Simulation summary

hydrolysis of Si(OH)3–OSi(OH)3 (a cluster mimicking SiO2) at the Si–O bond promoted by H3PO4(aq), 3 further explicit waters, etchant at 1 mol/L, an alternative to the lowest path found, associative path; ωB97M-V/C-PCM//B3LYP-D4 (remark: this method missed its lab check); overall free-energy barrier ΔG‡ (25 °C, largest climb from the reactants or any earlier minimum): 98.5 kJ mol⁻¹
Si–C bond cleavage by aqueous HF2⁻ in the low-k organosilicate cluster model Si(OH)3-CH3, 3 further explicit waters, etchant at 1 mol/L, associative path; LC-ωPBE-D3(BJ)/SMD//B3LYP-D4 (remark: this method missed its lab check; B3LYP-D4 and ωB97M-V disagree, so the saddle may be misplaced); overall free-energy barrier ΔG‡ (25 °C, largest climb from the reactants or any earlier minimum): 158.5 kJ mol⁻¹; log10(k_Eyring/s⁻¹) per bond at 25 °C with 1 mol/L etchant: -15.0
the aqueous cleavage of the B-O bond of B(OH)2-OSi(OH)3 (a cluster model of borosilicate glass) by acid hydrolysis with H3O⁺, 1 further explicit water, etchant at 1 mol/L, associative path; DLPNO-CCSD(T)/CBS//B3LYP-D4 plus ωB97M-V/SMD solvation (remark: this method missed its lab check; with so few waters the separated reactants lie too high, so the etchant seems too reactive); overall free-energy barrier ΔG‡ (25 °C, largest climb from the reactants or any earlier minimum): 79.4 kJ mol⁻¹; log10(k_Eyring/s⁻¹) per bond at 25 °C with 1 mol/L etchant: -1.1
Si–Si scission by OH⁻(aq) at SiH-Si in the Si(100) cluster model (dimer backbond, H-terminated Si9 cage), 3 further explicit waters, etchant at 1 mol/L, associative path; ωB97M-V/C-PCM//B3LYP-D4 (remark: this method missed its lab check); overall free-energy barrier ΔG‡ (25 °C, largest climb from the reactants or any earlier minimum): 44.6 kJ mol⁻¹; log10(k_Eyring/s⁻¹) per bond at 25 °C with 1 mol/L etchant: 5.0
aqueous Si-O scission with HCl as the etching species (Si(OH)2F-OSi(OH)3 cluster for SiO2), 3 further explicit waters, etchant at 1 mol/L, its parts already together, an alternative to the lowest path found, associative path; ωB97M-V/C-PCM//B3LYP-D4 (remark: this method missed its lab check); overall free-energy barrier ΔG‡ (25 °C, largest climb from the reactants or any earlier minimum): 90.2 kJ mol⁻¹
Si-O bond breaking by H3PO4 in the water-solvated Si(CH3)(OH)2-OH cluster model of a low-permittivity organosilicate, 3 further explicit waters, etchant at 1 mol/L, associative path; ωB97M-V/SMD//B3LYP-D4 (remark: this method missed its lab check); overall free-energy barrier ΔG‡ (25 °C, largest climb from the reactants or any earlier minimum): 75.0 kJ mol⁻¹; log10(k_Eyring/s⁻¹) per bond at 25 °C with 1 mol/L etchant: -0.3; base-10 logarithm of the second-order rate constant per bond in L/(mol·s) from the Eyring equation at 25 °C and infinite dilution: -0.3
Ti–N bond cleavage in Ti(OH)3-NHTi(OH)3 (a cluster model of an oxidized titanium nitride surface) by OH⁻ in aqueous solution, 3 further explicit waters, etchant at 1 mol/L, hydrolysis; ωB97M-V/SMD//B3LYP-D4 (remark: this method missed its lab check; the metal has fewer neighbors than in many solids, so may react far more easily than its film; the metal may hold too few waters; ωB97M-V's barriers on metals are below measured ones; forms with a further bridge, which can be much lower, were left out); overall free-energy barrier ΔG‡ (25 °C, largest climb from the reactants or any earlier minimum): 14.7 kJ mol⁻¹; log10(k_Eyring/s⁻¹) per bond at 25 °C with 1 mol/L etchant: 10.2
aqueous cleavage of the Si-O bond of SiF2-O in the ring SiF2O(SiH2O) (a cluster model of strained SiO2) by acid hydrolysis with H3O⁺, 3 further explicit waters, etchant at 1 mol/L, associative path; r²SCAN-D4/SMD//B3LYP-D4 (remark: this method missed its lab check; rough, as its top isn't a saddle; probably too high, as the hydronium must stay beside the bond); overall free-energy barrier ΔG‡ (25 °C, largest climb from the reactants or any earlier minimum): 34.0 kJ mol⁻¹; log10(k_Eyring/s⁻¹) per bond at 25 °C with 1 mol/L etchant: 6.8
the aqueous oxidation of the Ge-H bond of GeH(GeH3)2-H (a cluster model of germanium) by ClO⁻, 3 further explicit waters, etchant at 1 mol/L, one-step oxidation; ωB97M-V/SMD//B3LYP-D4 (remark: this method missed its lab check; B3LYP-D4 and ωB97M-V disagree, so the saddle may be misplaced; ωB97M-V's barriers for Ge and SiGe are far above those from measured etch rates); overall free-energy barrier ΔG‡ (25 °C, largest climb from the reactants or any earlier minimum): 128.7 kJ mol⁻¹; log10(k_Eyring/s⁻¹) per bond at 25 °C with 1 mol/L etchant: -9.8; base-10 logarithm of the second-order rate constant per bond in L/(mol·s) from the Eyring equation at 25 °C and infinite dilution: -9.8
Si–N scission reaction between F⁻ and a water-solvated silicon nitride cluster (Si(OH)3-NHSiH3), no further explicit waters, etchant at 1 mol/L, associative path; DLPNO-CCSD(T)/CBS//B3LYP-D4 plus ωB97M-V/SMD solvation (remark: this method missed its lab check; with so few waters the separated reactants lie too high, so the etchant seems too reactive; ωB97M-V's Si-N barriers are far below those from measured etch rates); overall free-energy barrier ΔG‡ (25 °C, largest climb from the reactants or any earlier minimum): 76.0 kJ mol⁻¹; log10(k_Eyring/s⁻¹) per bond at 25 °C with 1 mol/L etchant: -0.5
cleavage of the Ge–H bond in the Ge(SiH3)2(OH)–H cluster model of SiGe by OH⁻ in aqueous solution, 3 further explicit waters, etchant at 1 mol/L, associative path; LC-ωPBE-D3(BJ)/SMD//B3LYP-D4 (remark: this method missed its lab check; rough, as its top isn't a saddle; ωB97M-V's barriers for Ge and SiGe are far above those from measured etch rates); overall free-energy barrier ΔG‡ (25 °C, largest climb from the reactants or any earlier minimum): 107.3 kJ mol⁻¹; log10(k_Eyring/s⁻¹) per bond at 25 °C with 1 mol/L etchant: -6.0
the aqueous cleavage of the Si-O bond of SiF3-OB(OH)2 (a cluster model of borosilicate glass) by water, 3 further explicit waters, in pure water, associative path; PBE0-D3(BJ)/SMD//B3LYP-D4 (remark: this method missed its lab check); overall free-energy barrier ΔG‡ (25 °C, largest climb from the reactants or any earlier minimum): 31.7 kJ mol⁻¹; base-10 logarithm of the per-bond Eyring rate (s⁻¹) in neat water at 25 °C: 7.2